First-principles data

Crystal	Space group	System	Theory	Remark	Result
gaseous dichlorobis(cyclopentadienyl)hafnium (HfCp2Cl2)	-	C atom (bonded to H, 2 C and Hf; one of 10 alike), isolated, in vacuum	r²SCAN on r²SCAN+rVV10 geometries	-	Bader charge of C (ground state) -0.17 e; Bader charge of C (with the core hole, counting its charge) -1.27 e; range of the initial-state C 1s shifts over the like atoms (highest less lowest) 0.26 eV
gaseous GaH2Cl	-	name: chlorodihydridogallium	binary-encounter-Bethe (BEB) theory on Hartree-Fock orbitals with an ωB97M-V threshold	not checked against measurements	electron-impact ionization rate coefficient (Maxwellian electrons, kT = 2 eV) 1.3e-16 m³/s; electron-impact ionization rate coefficient (Maxwellian electrons, kT = 3 eV) 1.3e-15 m³/s; electron-impact ionization rate coefficient (Maxwellian electrons, kT = 5 eV) 9.4e-15 m³/s; electron-impact ionization rate coefficient (Maxwellian electrons, kT = 10 eV) 5e-14 m³/s
a-SiCN:H (39 at.% H, Si36N22C28H54)	-	one CH4 molecule	r²SCAN+rVV10	not checked against measurements; the glass is a bond-switching model	solution energy at the lowest site (from the free gas, negative if bound, median over 5 cells) -0.29 eV; solution energy at the lowest site with zero-point energy (from the free gas, negative if bound, median over 5 cells) -0.25 eV
pair of neutral Br and I atoms in vacuum	-	lowest-energy state found, zero impact parameter, as a function of c.m. collision energy	scalar-relativistic LDA	not checked against measurements	distance of closest approach (at 1 eV) 1.941 Å; distance of closest approach (at 3 eV) 1.867 Å; distance of closest approach (at 10 eV) 1.707 Å; distance of closest approach (at 30 eV) 1.491 Å; distance of closest approach (at 100 eV) 1.201 Å; distance of closest approach (at 300 eV) 0.933 Å
GaAl7N8	Cm	P on N's site, an ordered alloy, on the 2a site with 3 Al + 1 Ga neighbours at a mean 1.91 Å	r²SCAN	-	unpaired electrons (charge +6) 0.0; unpaired electrons (charge +1) 1; unpaired electrons (charge 0) 0.0
AlN(10-10) fully covered by NH2 on the top Al sites and H on the top N sites, one per site	-	reaction N-H* + ZrCp(NMe2)3 → N-Zr(C5H5)(NMe2)2* + HNMe2 (first ligand exchange), lateral cell area of 0.93 nm²	r²SCAN+rVV10	not checked against measurements	adsorption energy before reaction (negative if bound) -0.94 eV; reaction energy (from the separated reactants to the separated products) -0.44 eV; reaction energy (from the separated reactants to the separated products, at the best site found) -0.57 eV; reaction energy (from the separated reactants to the adsorbed products, before desorption) -0.23 eV
Ruddlesden–Popper (RP) compound Sr2HfO4	-	(001) film at -2% biaxial strain, space group Pbca, the ideal Ruddlesden-Popper cell's axes a ≤ b, single domain at 0 K and fixed strain	LDA	not checked against measurements	permittivity between fields of ±1 MV/cm (normal to the film) 13.8; polarization induced by 1 MV/cm (normal to the film) 1.14 μC/cm²; energy density stored at 1 MV/cm (normal to the film) 0.57 J/cm³
H-terminated Si(100)-(2×1) (one H per dimer atom)	-	Al atom (in C2H6Al; bonded to 2 C, and to Si of the surface) of the adsorbed product of the step Si-H* + AlMe3 → Si-AlMe2* + CH4, adsorption density 0.85 nm⁻²	PBEsol ΔSCF on r²SCAN+rVV10 geometries	its lab check passed, but had no case like this; its calibration, in a metal, may not carry over; the product may have lower forms	core-level Al 2p3/2 binding energy (from the vacuum level of the adsorbate-free surface, calibrated to one measured line) 78.00 eV
amorphous In-Ga-Zn oxide (In:Ga:Zn = 10:1:1)	-	O atom (of those within 4 Å) whose 1s level changes most at an O vacancy (charge +2)	r²SCAN ΔSCF	not checked against measurements; a learned potential made the glass; some sites aren't minima in HSE06; some sites include a lasting rearrangement of the glass	scatter (1σ) of the core-level O 1s binding-energy shift (over 16 sites) 0.34 eV
the gas-phase dissociative electron attachment e⁻ + AsCl2(NHMe) → AsCl(NHMe)⁻ + Cl	-	-	CCSD(T)//ωB97X-D3(BJ)	not checked against measurements	thermochemical threshold energy at 0 K 1.88 eV
gas-phase reaction Ir(MeCp)(chd) + H2O → Ir(OH)(chd) + MeCpH	-	chd: 1,3-cyclohexadiene	PBE0-D3(BJ)	not checked against measurements; the saddle lies below the separated products; the barrier from the reactants' complex may be much higher	activation enthalpy at 298 K (one step, from separated reactants) 149.5 kJ/mol; activation entropy at 298 K and 1 bar (one step, from separated reactants) -151 J/(mol K)
ligand-exchange pathway from BCl3 + Al(CH3)3 to BCl2CH3 + Al(CH3)2Cl in the gas phase	-	-	PBE0-D3(BJ)//ωB97X-D3(BJ)	not checked against measurements	reaction enthalpy at 298 K -113.0 kJ/mol
tetragonal perovskite lead titanate	-	F_i center	r²SCAN with HSE06 band edges	a lower state may be missing; a charge may not be stable; a further charge may be stable	highest stable charge 3 e
electron-induced loss of a singly charged iodine cation from gas-phase NiI2 leaving neutral NiI and 2 free electrons	-	-	CCSD(T)//ωB97X-D3(BJ)	not checked against measurements; includes a large, rough spin-orbit shift	thermochemical threshold energy at 0 K 12.64 eV
Ge(100)-(2×1):H,OH (one of each per dimer, OH at the same end of every dimer in a row)	-	band of the umbrella of CH3 bonded to C (mixed with the wag of CH2 bonded to C and N; 3 modes per cell) at the reacting site after the step O-H* + Hf(NEtMe)4 → O-Hf(NEtMe)3* + HNEtMe, A_cell = 1.3 nm²	rev-vdW-DF2	not checked against measurements; the product may have lower forms	infrared intensity (per cell, field normal to the surface) 3.9 km/mol
Lu5Pt3	P63/mcm	after r2SCAN structural relaxation	PBEsol + Boltzmann transport with a constant mean free path	not checked against measurements	transverse orbital magnetoresistance Δρ/ρ (averaged over three axes, with field times mean free path at 100 T nm) 2.6 %; transverse orbital magnetoresistance Δρ/ρ (averaged over three axes, with field times mean free path at 1000 T nm) 65 %; longitudinal orbital magnetoresistance Δρ/ρ (averaged over three axes, with field times mean free path at 100 T nm) 1.2 %; longitudinal orbital magnetoresistance Δρ/ρ (averaged over three axes, with field times mean free path at 1000 T nm) 25 %
sinoite (disilicon dinitride oxide)	-	Cu_Si center, charge 0, spin 3/2, about C1 symmetry, nucleus: Si with 1 O at 1.62 Å and 3 N at 1.71 to 1.73 Å, 3.16 Å from the atom with the most spin	r²SCAN on HSE06 geometries	-	net spin on the atom (in its Voronoi cell) 0.001 electrons
gaseous RuO4	-	name: ruthenium tetroxide	ωB97M-V//ωB97X-D3(BJ)	not checked against measurements; unsure, as CCSD(T) disagrees; the double hybrid and the other functionals disagree	anion vertical detachment energy 3.53 eV
pair of neutral Ti and V atoms in vacuum	-	lowest-energy state found, zero impact parameter, as a function of c.m. collision energy	scalar-relativistic Hartree-Fock	not checked against measurements	distance of closest approach (at 10 eV) 1.489 Å; distance of closest approach (at 30 eV) 1.185 Å; distance of closest approach (at 100 eV) 0.913 Å; distance of closest approach (at 300 eV) 0.695 Å; distance of closest approach (at 1000 eV) 0.4955 Å; distance of closest approach (at 3000 eV) 0.3315 Å
amorphous In-Ga-Zn oxide (In:Ga:Zn = 2:2:1)	-	O atom (bonded to 1 In, 1 Ga and 1 Zn; 3.74 Å from the defect) at interstitial H (charge -1; as a hydroxyl; nearest metals Ga at 2.3 Å, In at 2.7 Å, Ga at 2.9 Å, In at 2.9 Å and Ga at 2.9 Å)	HSE06 on r²SCAN geometries	such values missed their lab check; a learned potential made the glass; metals trap two of the electrons, and in HSE06 such forms are almost never as stable as charge +1	quadrupole coupling C_Q of ¹⁷O 5.52 MHz
Si27C18O45H54 model of organosilicate glass (SiCOH) with a methyl-to-silicon ratio of 2:3	-	reaction Si-CH3 + HCl → Si-Cl + CH4 of one molecule with one Si-CH3 bond, pristine host without the molecule, one typical scissile bond (1.84 Å), target Si bearing 3 O and 1 C, leaving-group C attached to 3 H and 1 Si at 111°, 111° and 111° to the scissile bond	r²SCAN+rVV10	the glass is a bond-switching model	Bader charge of the attacked Si 3.16 e; Bader charge of the leaving C -0.76 e
antipolar orthorhombic (Pbca) HfO2	-	clamped to the polar phase's (001) plane at +3% biaxial strain, in its own lowest orientation	r²SCAN	not checked against measurements	energy relative to the polar Pca21 film -20.3 meV per formula unit
4H-SiC(0001) with a single hydrogen atom chemisorbed on each first-layer Si atom	-	etch step (*C)3SiH + H2O(g) → (*C)2SiH(OH) + *CH (H2O breaking the Si-C back bond), 0.98 nm² slab model	r²SCAN+rVV10	not checked against measurements; on the hexagonally stacked one of this polytype's two terraces	adsorption energy before reaction (negative if bound) -0.10 eV; reaction energy (from the separated reactants to the product) 0.90 eV
wurtzite Al0.86Sc0.14N(0001) thin-film capacitor with its top and bottom Pt(111) electrodes shorted together	-	8 cation planes thick, ordered alloy with zigzag chains of the rarer cation, fcc Pt strained to fit the film, abrupt single-domain model, at the interface that the polarization points away from	r²SCAN+rVV10	not checked against measurements	areal density of contacts from the film's Al to the electrode's Pt 9.9 per nm²; shortest length of contacts from the film's Al to the electrode's Pt 2.81 Å; mean length of contacts from the film's Al to the electrode's Pt 2.84 Å
polar orthorhombic (Pca2_1) ZrO2, Y on 6.25% of cation sites, Ga on 6.25% of cation sites, compensating O vacancies on 3.12% of O sites	-	zero stress, single Zr28Y2Ga2O62 SQS, single domain, axis 1 ∥ long axis, axis 3 ∥ P (fluorite reference)	r²SCAN+rVV10	not checked against measurements	piezoelectric constant d31 9.3 pm/V; piezoelectric constant d32 -5.7 pm/V; piezoelectric constant d15 -0.2 pm/V; piezoelectric constant d24 14.6 pm/V
fragmentation of an isolated ReO3(OH) molecule into ReO3⁻ and OH upon electron attachment	-	-	ωB97M-V//ωB97X-D3(BJ)	not checked against measurements	thermochemical threshold energy at 0 K 0.89 eV
polar orthorhombic (Pca21) HfO2 with Er on 6.25% of the cation sites and compensating vacancies on 1.56% of the O sites	-	(001) film at -2% biaxial strain, one quasi-random Hf30Er2O63 cell	r²SCAN	not checked against measurements	mean static permittivity (at fixed strain) 20.1; static permittivity normal to the film (at fixed strain) 21.7; mean optical permittivity 4.67; static permittivity along the long axis a (at fixed strain) 17.8; static permittivity along b (at fixed strain) 20.8; static permittivity along the polar axis c (at fixed strain) 21.7
amorphous form of In2O3	-	O atom (bonded to 3 In; to 4 In without the defect; 2.79 Å from the defect) at an O vacancy (charge +2; the missing O was bonded to 3 In; nearest metals In at 2.2 Å, In at 2.4 Å, In at 2.6 Å, In at 3.2 Å and In at 3.6 Å)	HSE06 on r²SCAN geometries	such values missed their lab check; a learned potential made the glass	quadrupole coupling C_Q of ¹⁷O 5.65 MHz
Ru(0001), with a quarter layer of O in hcp hollows (2×2)	-	surface Ru atom (bonded to H, O and 9 Ru, and to C of the adsorbate; 1.1 Å below the adsorbate-free surface's top heavy atom) beside the adsorbed product of the step Ru(EtCp)2 → C14H17Ru* + H* (Ru(EtCp)2 dissociates at a C-H bond of an ethyl's CH3), coverage 0.99 per nm²	RPBE ΔSCF on r²SCAN+rVV10 geometries	its lab check passed, but had no case like this; the product may have lower forms	core-level Ru 3d5/2 binding energy (from the Fermi level, calibrated to one measured line) 280.14 eV; core-level Ru 3d5/2 binding-energy shift (relative to the substrate's own line) 0.14 eV
gas-phase oxidative addition of NH3 to Ni(PF3)3 to form NiH(NH2)(PF3)3	-	-	ωB97X-D3(BJ)	a species has a lower, rearranged form; a species is a high-lying triplet, not what would really form	N-H distance (broken bond, in the product) 3.27 Å; N-H Mayer bond order (broken bond, in the product) 0.00; Ni-N distance (new bond in the product) 1.85 Å; Ni-N Mayer bond order (new bond in the product) 0.96; Ni-H distance (new bond in the product) 1.61 Å; Ni-H Mayer bond order (new bond in the product) 0.61
gaseous RuI2	-	name: ruthenium diiodide	binary-encounter-Bethe (BEB) theory on Hartree-Fock orbitals with an ωB97M-V threshold	not checked against measurements; its ionization threshold is unsure; Hartree-Fock's electronic state may differ from DFT's	total electron-impact ionization cross section at 70 eV 14.7 Å²; total electron-impact ionization cross section at 100 eV 13.6 Å²; total electron-impact ionization cross section at 200 eV 10.2 Å²; total electron-impact ionization cross section at 500 eV 5.75 Å²; total electron-impact ionization cross section at 1000 eV 3.44 Å²
gas-phase reaction La(OAc)3 → La(OAc)2 + OAc	-	-	a collision-limit estimate on ωB97M(2)//PBE0-D3(BJ)	not checked against measurements; the functionals disagree widely	log10 of an upper bound on the high-pressure rate constant in s⁻¹ (200 °C) -45.3; log10 of an upper bound on the high-pressure rate constant in s⁻¹ (300 °C) -34.0; log10 of an upper bound on the high-pressure rate constant in s⁻¹ (400 °C) -26.1